According to PBEsol ΔSCF on r2SCAN+rVV10 geometries, a surface Ti atom (bonded to 9 Ti, and to Cl and Si of the adsorbate; 0.1 Å above the adsorbate-free surface's top heavy atom) beside reacted SiMe3Cl (split into C3H7Si (on Ti), 2 × H (on Ti) and Cl (on Ti)) on bare (0001)-oriented titanium surface (coverage 0.84 per nm²) (remark: its lab check passed, but had no case like this; other products may be lower) has a Ti 2p3/2 core-level binding energy (CLBE, Fermi-level reference, aligned to one measured peak) of 453.83 eV and a Ti 2p3/2 BE shift from the substrate signal of 0.10 eV.

According to PBEsol ΔSCF on r2SCAN+rVV10 geometries, a Ti atom (bonded to 4 Cl, and to Ge of the surface) of intact adsorbed TiCl4 on bare Ge(100), with buckled dimers (p(2×2)) (coverage 0.78 per nm²) (remark: its lab check passed, but had no case like this; its calibration, in a metal, may not carry over; less sure, as electrons probably drifted into a level that the hole pulls down; less sure for a transition metal in a compound) has a Ti 2p3/2 BE (vs. E_vac of the adsorbate-free surface, one-point calibration to experiment) of 460.68 eV.

At the r2SCAN ΔSCF on r2SCAN+rVV10 geometries level, a surface Ti atom (bonded to 5 N, and to C of the adsorbate; 0.1 Å below the adsorbate-free surface's top heavy atom; one of 2 alike) beside intact adsorbed BMe3 on clean TiN(100) slab (coverage 0.86 per nm²) (remark: its lab check passed, but had no case like this; its calibration, in a metal, may not carry over) shows a Ti 2p3/2 core-level binding energy (CLBE, Fermi-level reference, aligned to one measured peak) of 454.78 eV.

According to r2SCAN ΔSCF on r2SCAN+rVV10 geometries, a surface Ti atom (bonded to 5 O, and to O of the adsorbate; 1.3 Å below the adsorbate-free surface's top heavy atom) beside reacted MoO2Cl2 (split into ClMoO2 (on O and Ti) and Cl (on Ti)) on bare (110) surface of rutile TiO₂ (coverage 0.87 per nm²) (remark: its lab check passed, but had no case like this; its calibration, in a metal, may not carry over; other products may be lower; less sure for a transition metal in a compound) has a Ti 2p3/2 BE (vs. E_vac of the adsorbate-free surface, one-point calibration to experiment) of 464.08 eV.

At the HSE06 ΔSCF on r2SCAN+rVV10 geometries level, a Ti atom (in C9H21O3Ti; bonded to 3 O, and to O of the surface) of the adsorbed product of the step O-SiMe3* + Ti(OiPr)4 → O-Ti(OiPr)3* + SiMe3(OiPr) (earlier: SiMe3(NMe2) binds at O-H and loses NMe2 as HNMe2) on (101) face of alpha-cristobalite SiO₂ carrying 4.9 hydroxyls per square nanometre as single silanols (coverage 0.61 per nm²) (remark: its lab check passed, but had no case like this; its calibration, in a metal, may not carry over; the product may have lower forms; less sure for a transition metal in a compound) shows a Ti 2p3/2 BE (vs. E_vac of the adsorbate-free surface, one-point calibration to experiment) of 463.41 eV.

According to RPBE ΔSCF on r2SCAN+rVV10 geometries, a Ti atom (bonded to 4 N, and to 2 Si of the surface) of intact adsorbed Ti(NMe2)4 on pristine (001) facet of C54-type TiSi₂ (coverage 0.64 per nm²) (remark: its lab check passed, but had no case like this; the thin slab distorts; the surface is metastable, as it has a lower form; partly dissociated, with a bond stretched by over 18%; its calibration, in a metal, may not carry over; less sure for a transition metal in a compound) has a Ti 2p3/2 core-level binding energy (CLBE, Fermi-level reference, aligned to one measured peak) of 454.98 eV.

At the PBEsol ΔSCF on r2SCAN+rVV10 geometries level, a Ti atom (in C6H15O3Ti; bonded to 3 O, and to 3 O of the surface) of the adsorbed product of the step O-Ti(OiPr)3* + H2O → O-Ti(OH)(OiPr)2* + iPrOH (earlier: Ti(OiPr)4 binds at O-H and loses OiPr as iPrOH) on amorphous Ta₂O₅ with 4.7 OH groups/nm² (coverage 0.79 per nm²) (remark: its lab check passed, but had no case like this; one small patch, and a learned potential made the glass; the surface is metastable, as it has a lower form; its calibration, in a metal, may not carry over; the product may have lower forms; less sure for a transition metal in a compound) shows a Ti 2p3/2 BE (vs. E_vac of the adsorbate-free surface, one-point calibration to experiment) of 461.83 eV.

According to r2SCAN ΔSCF on r2SCAN+rVV10 geometries, a Ti atom (in Cl2Ti; bonded to 2 Cl, and to 4 Rh of the surface) of the adsorbed product of the step TiCl3* → TiCl2* + Cl* (earlier: TiCl4 dissociates at its bond to Cl) on bare (111)-oriented rhodium surface (coverage 1.01 per nm²) (remark: its lab check passed, but had no case like this; its calibration, in a metal, may not carry over; the product may have lower forms; less sure for a transition metal in a compound) has a Ti 2p3/2 core-level binding energy (CLBE, Fermi-level reference, aligned to one measured peak) of 454.54 eV.

According to PBEsol ΔSCF on r2SCAN+rVV10 geometries, a Ti atom (in C6H15O3Ti; bonded to 3 O, and to 2 O of the surface) of the adsorbed product of the step O-Ti(OiPr)3* + H2O → O-Ti(OH)(OiPr)2* + iPrOH (earlier: Ti(OiPr)4 binds at O-H and loses OiPr as iPrOH) on hydroxylated (-111) surface of monoclinic HfO₂ with 2.3 terminal and 2.3 bridging OH groups per nm² (coverage 0.76 per nm²) (remark: its lab check passed, but had no case like this; its calibration, in a metal, may not carry over; the product may have lower forms; less sure for a transition metal in a compound) has a Ti 2p3/2 BE (vs. E_vac of the adsorbate-free surface, one-point calibration to experiment) of 462.15 eV.

At the HSE06 ΔSCF on r2SCAN+rVV10 geometries level, a Ti atom (in C4H13N2OTi; bonded to O and 2 N, and to 2 O of the surface) of the adsorbed product of the step O-Ti(NMe2)3* + H2O → O-Ti(NMe2)2(OH)* + HNMe2 (earlier: Ti(NMe2)4 binds at O-H and loses NMe2 as HNMe2) on amorphous InGaZnO₄ with 6.9 OH groups/nm² (coverage 0.86 per nm²) (remark: its lab check passed, but had no case like this; one small patch, and a learned potential made the glass; the surface is metastable, as it has a lower form; its calibration, in a metal, may not carry over; the product may have lower forms; less sure for a transition metal in a compound) shows a Ti 2p3/2 BE (vs. E_vac of the adsorbate-free surface, one-point calibration to experiment) of 461.60 eV.

According to LAK ΔSCF on r2SCAN geometries, a Ti atom (bonded to 1 H at 1.96 Å, 2 C at 2.07 Å and 2 Al at 2.86 to 2.99 Å; bonded to the added H; 2.2 Å into the electrode from the electrode's other outer plane) at interstitial H (4.0 Å into the electrode from the electrode's outer plane) in a stack of amorphous HfO2 between Ti3AlC(001) electrodes (remark: atoms' shifts narrowly missed their lab check; one small model of the interface; the stack's own moments are left out) has a Ti 2p3/2 XPS peak position in binding energy (E_F = 0, calibrated to one measured peak) of 454.08 eV and a ΔBE of Ti 2p (reference: mean line inside the electrode, defect absent) of -0.09 eV.

According to PBEsol ΔSCF on r2SCAN+rVV10 geometries, a Ti atom (bonded to 4 N) of intact adsorbed Ti(NMe2)4 on bare (110)-oriented tungsten surface (coverage 0.88 per nm²) (remark: its lab check passed, but had no case like this; its calibration, in a metal, may not carry over; at best metastable, as a reacted form is lower; less sure for a transition metal in a compound) has a Ti 2p3/2 core-level binding energy (CLBE, Fermi-level reference, aligned to one measured peak) of 454.69 eV.